| Formula | Symmetry | System | Method | Remark | Result |
|---|---|---|---|---|---|
| (0001) surface of GaN with an F : top-Ga ratio of 3 : 4 | - | top Ga atom (originally bonded to 3 N and 3 F) carrying 3 Br (the surface has 3 F fewer), 1.40 nm² supercell | r²SCAN+rVV10 | a state may be metastable; the polar slab has an unscreened field | atomic charge of Ga from Bader analysis 1.66 e; overall QTAIM (Bader) charge of the ligands -1.47 e; Ga atom outward displacement -0.13 Å; shortest Ga–surface bond length 1.92 Å; number of remaining Ga–surface bonds 3 |
| Zn2SnO4 | P4122 | Ga on Sn's site | r²SCAN | - | QTAIM charge of the Ga atom with the defect in the +1 charge state 1.99 e; QTAIM charge of the Ga atom with the defect in the 0 charge state 1.99 e; QTAIM charge of the Ga atom with the defect in the -1 charge state 1.98 e |
| a-GaF$_{3}$ | - | top Ga atom (originally bonded to 5 F) carrying 1 C2H5 (the surface has 1 F fewer), 1.39 nm² supercell | r²SCAN+rVV10 | one site of one small amorphous model | atomic charge of Ga from Bader analysis 1.78 e; overall QTAIM (Bader) charge of the ligands -0.19 e; Ga atom outward displacement 0.12 Å; shortest Ga–surface bond length 1.86 Å; number of remaining Ga–surface bonds 4 |
| fluorinated β-Ga2O3(010), with 11.6 F per nm² | - | top Ga atom (originally bonded to 3 F and 2 O) carrying 3 acnac (the surface has 3 F fewer; acnac = 4-iminopent-2-en-2-olate), 1.37 nm² cell | r²SCAN+rVV10 | a state may be metastable; the surface is metastable, as it has a lower form | atomic charge of Ga from Bader analysis 1.95 e; overall QTAIM (Bader) charge of the ligands -1.52 e; Ga atom outward displacement 1.52 Å; shortest Ga–surface bond length 1.91 Å; number of remaining Ga–surface bonds 1 |